We ran HSE on a thin (110)-oriented layer of PtCo2 (~7 Å slab cut parallel to {100} of the cubic parent structure, with Rh occupying the outermost Co sites) (remark: doubtful: the cells may be in different spin or electronic states, so their differences needn't come from the stated change) and found that its net spin moment is 1.2 μ_B/atom. When NiPdRu2Si4 (space group Pm) is calculated with WC, the N(E) within ~0.4 eV of E_F is 0.317 states/eV per atom. We ran HSE12 on the (100) surface of Na4LiI5 (space group Immm) (8.9 Å film) and found that its IP is 6.6 eV. We ran MS1 on MoRu3Si2 (space group P4/mmm) (remark: doubtful: it includes the strain energy of another functional's geometry) and found that its formation enthalpy is -0.5 eV/atom. When NiFeSe4 (space group C2/m) is calculated with r2SCAN+rVV10, the unit-cell parameter a is 12.08 Å, the unit-cell edge length b is 3.477 Å, the c is 6.155 Å, the mass per unit volume is 6.370 g/cc, the average nearest-neighbor distance ⟨d_NN⟩ is 2.389 Å and the lattice angle β of the conventional cell is 119.7 deg. When Cd_{Hg}^0 (site 4 of 6) in Hg6CdTe7 (space group P1) (28 atoms per supercell, pure elements as reference) is calculated with mBEEF (remark: doubtful: it includes the strain energy of another functional's geometry), the defect formation energy is -0.6 eV. We ran HSE on WTaC (space group P-3m1) and found that its N(E) within ~0.4 eV of E_F is 0.284 states/eV per atom. When Au substituting for Ir in MgIrZn (space group Imma) (8.33% Au) is calculated with HSE, the N(E) within ~0.4 eV of E_F is 0.343 states/eV per atom. We ran HSE on the Ti2CaSrO6(100) surface (space group I-42m) (10.8 Å thick) and found that its IP is 7.2 eV. We ran GGA-PBEsol on Co_{Si} (site 4 of 10) in ordered Sn0.125Ge0.25Si0.625 (space group P3m1) (1 in every 30 substituted) and found that its N(E) within ~0.4 eV of E_F is 0.167 states/eV per atom. We ran MACE-MPA-0 (machine-learned potential) on Ni_{Ge}^0 (4-fold site) in CuNi4Ca2Ge3 (space group P-4m2) (30 atoms per supercell, pure elements as reference) and found that its defect formation energy is 1.4 eV. When Ir_{Pd} in NiPdMgO4 (space group Imma) (1 in every 4 substituted) is calculated with HSE (remark: doubtful), the net μ_spin per cell is 7 μ_B and the largest local magnetic moment (spin contribution) is 1.691 μ_B. We ran r²SCAN on a neutral Hf interstitial in HfAuAl (space group F-43m) (48-atom cell) and found that its maximum host-atom displacement is 0.149 Å. We ran WC on Sb_{Ge} in CdGePAs (space group C2) (1 in every 10 substituted) (remark: doubtful: it includes the strain energy of another functional's geometry) and found that its substitution energy E_sub is 1.0 eV. We ran MS-PBEl on the Pd4SiP(110) surface (space group I41/amd) (4.0 Å thick) (remark: doubtful: it includes the strain energy of another functional's geometry) and found that its surface energy σ is 1.0 J m⁻². We ran HSE on K3F2Br (space group Immm) and found that its unit-cell parameter a is 4.344 Å, its unit-cell edge length b is 5.283 Å and its c is 13.55 Å.